Compound & Symmetry & System & Theory & Calculated band gap [eV] \\
\hline
Sb$_2$Ga$_2$Se$_3$Te$_3$ & P2/m & applied [010]–[100] shear of +5.4% & DFT-LDA & 0.00 \\
Ti$_4$Mn$_3$Rh & P4/mmm & - & r²SCAN-L & 0.00 \\